When tetragonal VCrNi8 (No. 83) ((001)-plane biaxial strain: +2.4%) is calculated with SevenNet-0 (machine-learned potential), the ΔE vs. the undeformed cell is 5.238 meV per atom and the average in-plane stress (tensile positive) is 3.094 GPa.

When monoclinic CaMg5Se6 (No. 12) ((100)-plane biaxial strain: +0.5%) is calculated with SevenNet-l3i5+D3(BJ) (machine-learned potential), the ΔE vs. the undeformed cell is 0.385 meV per atom and the average in-plane stress (tensile positive) is 0.581 GPa.

We ran GGA-PBEsol on monoclinic Be2Sn2P3As (No. 5) (under biaxial strain of +2.4% in the (001) plane, other dimensions fixed) and found that its ΔE vs. the undeformed cell is 12.48 meV per atom and its average in-plane stress (tensile positive) is 3.948 GPa.

When monoclinic KHS (No. 11) ((001)-plane biaxial strain: -1.2%) is calculated with BEEF-vdW, the ΔE vs. the undeformed cell is 1.028 meV per atom and the average in-plane stress (tensile positive) is -0.455 GPa.

When SrThCl6 (R-3) (+1.5% shear strain between [11-20] and [0001]) is calculated with r²SCAN, the ΔE vs. the undeformed cell is 0.254 meV per atom and the τ is 0.166 GPa.

We ran r²SCAN on trigonal NaCaLaBr6 (No. 143) (under biaxial strain of -2.25% in the (11-20) plane, other dimensions fixed) and found that its ΔE vs. the undeformed cell is 7.562 meV per atom and its average in-plane stress (tensile positive) is -2.013 GPa.

We ran GGA-PBEsol on orthorhombic Li3Ti3Ir3SnSi2 (No. 44) ((100)-plane biaxial strain: +0.75%) and found that its ΔE vs. the undeformed cell is 1.666 meV per atom and its average in-plane stress (tensile positive) is 2.550 GPa.

We ran PBEsol+D3(BJ) on monoclinic Cs2SrMg2S4 (No. 12) ((001)-plane biaxial strain: +1.6%) and found that its ΔE vs. the undeformed cell is 3.127 meV per atom and its average in-plane stress (tensile positive) is 1.086 GPa.

We ran PET-OMat-S (machine-learned potential) on monoclinic ordered Ge0.25Si0.75 (No. 10) ((010)-plane biaxial strain: -0.5%) and found that its ΔE vs. the undeformed cell is 0.594 meV per atom and its average in-plane stress (tensile positive) is -0.900 GPa.

We ran GGA-PBEsol on cubic ZnSe (uniaxial [111] strain of +3%, laterally clamped) and found that its ΔE vs. the undeformed cell is 6.764 meV per atom and its stress along the uniaxial loading direction (positive for tension) is 3.353 GPa.

We ran GGA-PBEsol on orthorhombic Ca2SnO4 (No. 55) ((001)-plane biaxial strain: -3%) and found that its ΔE vs. the undeformed cell is 19.18 meV per atom and its average in-plane stress (tensile positive) is -8.133 GPa.

We ran r²SCAN on HfTiN2O (I4mm) (-0.8% biaxial strain in the (110) plane) and found that its ΔE vs. the undeformed cell is 2.465 meV per atom and its average in-plane stress (tensile positive) is -3.170 GPa.

When trigonal NaLiCdO2 (No. 156) ((11-20)-plane biaxial strain: +1.5%) is calculated with r²SCAN, the ΔE vs. the undeformed cell is 2.158 meV per atom and the average in-plane stress (tensile positive) is 1.835 GPa.

We ran GGA-PBEsol on tetragonal LuMgNO (No. 123) ((110)-plane biaxial strain: +2%) and found that its ΔE vs. the undeformed cell is 10.75 meV per atom and its average in-plane stress (tensile positive) is 6.974 GPa.

When trigonal GaAl2BP4 (No. 156) ((0001)-plane biaxial strain: +0.5%) is calculated with optPBE-vdW, the ΔE vs. the undeformed cell is 0.558 meV per atom and the average in-plane stress (tensile positive) is 0.966 GPa.

When B3As2Sb (I-4m2) (-1% biaxial strain in the (001) plane) is calculated with OFR2, the ΔE vs. the undeformed cell is 2.650 meV per atom and the average in-plane stress (tensile positive) is -2.752 GPa.

We ran GGA-PBEsol on orthorhombic Al4CO4 (No. 36) (ε_[010] = -2%, uniaxial) and found that its ΔE vs. the undeformed cell is 1.848 meV per atom and its stress along the uniaxial loading direction (positive for tension) is -2.353 GPa.

We ran GFN1-xTB (tight binding) on Ge2Si (P3m1) (-2.25% biaxial strain in the (0001) plane, other dimensions held) and found that its ΔE vs. the undeformed cell is 14.37 meV per atom and its average in-plane stress (tensile positive) is -4.588 GPa.

When alpha-GaN (shear strain of +3% between the [0001] and [1-100] directions) is calculated with Tersoff (force field), the ΔE vs. the undeformed cell is 2.624 meV per atom and the τ is 2.472 GPa.

When trigonal ordered WSe1.5Te0.5 (No. 156) ((0001)-plane biaxial strain: +1.5%) is calculated with r²SCAN+rVV10, the ΔE vs. the undeformed cell is 6.484 meV per atom and the average in-plane stress (tensile positive) is 3.104 GPa.

When monoclinic ordered Ge0.125Si0.875 (No. 8) ((001)-plane biaxial strain: -1.6%) is calculated with Tersoff (force field), the ΔE vs. the undeformed cell is 5.622 meV per atom and the average in-plane stress (tensile positive) is -2.802 GPa.

When orthorhombic LaTaO4 (ε_[010] = +1%, uniaxial) is calculated with rev-vdW-DF2, the ΔE vs. the undeformed cell is 0.525 meV per atom and the stress along the uniaxial loading direction (positive for tension) is 1.240 GPa.

When CdI2-type NiO2 (uniaxial [1-100] strain of +1.5%, laterally clamped) is calculated with LDA, the ΔE vs. the undeformed cell is 2.443 meV per atom and the stress along the uniaxial loading direction (positive for tension) is 5.853 GPa.

We ran r²SCAN on tetragonal ordered MgSe0.2Te0.8 (No. 119) ((001)-plane biaxial strain: -1%) and found that its ΔE vs. the undeformed cell is 0.801 meV per atom and its average in-plane stress (tensile positive) is -0.404 GPa.

We ran MACE-MPA-0 (machine-learned potential) on monoclinic Ba2SnPbO6 (No. 12) (ε_[100] = -2%, uniaxial) and found that its ΔE vs. the undeformed cell is 3.205 meV per atom and its stress along the uniaxial loading direction (positive for tension) is -3.322 GPa.

We ran GFN1-xTB (tight binding) on trigonal In3AlP2As2 (No. 156) (ε_[1-100] = -4.5%, uniaxial) and found that its ΔE vs. the undeformed cell is 8.655 meV per atom and its stress along the uniaxial loading direction (positive for tension) is -2.140 GPa.

We ran r²SCAN+D4 on beta-InSe (ε_[11-20] = -0.5%, uniaxial) and found that its ΔE vs. the undeformed cell is 0.144 meV per atom and its stress along the uniaxial loading direction (positive for tension) is -0.309 GPa.

We ran PET-OMAD-S (machine-learned potential) on trigonal MgZn3Se3Te (No. 156) ((11-20)-plane biaxial strain: +1%) and found that its ΔE vs. the undeformed cell is 1.424 meV per atom and its average in-plane stress (tensile positive) is 0.923 GPa.

We ran LDA on trigonal In2Ga2As3Sb (No. 156) ((0001)-plane biaxial strain: +1%) and found that its ΔE vs. the undeformed cell is 2.029 meV per atom and its average in-plane stress (tensile positive) is 1.204 GPa.

We ran r²SCAN on ilmenite CdSnO3 (under biaxial strain of +2.4% in the (10-10) plane, other dimensions fixed) and found that its ΔE vs. the undeformed cell is 14.41 meV per atom and its average in-plane stress (tensile positive) is 7.002 GPa.

When orthorhombic TiGeO4 (No. 65) (ε_[001] = +1.5%, uniaxial) is calculated with PET-MAD-S 1.6 (machine-learned potential), the ΔE vs. the undeformed cell is 2.671 meV per atom and the stress along the uniaxial loading direction (positive for tension) is 5.762 GPa.

We ran PET-OMAD-S (machine-learned potential) on monoclinic ordered Mg0.75Zn0.25O (No. 12) (under biaxial strain of +1.5% in the (100) plane, other dimensions fixed) and found that its ΔE vs. the undeformed cell is 5.310 meV per atom and its average in-plane stress (tensile positive) is 5.709 GPa.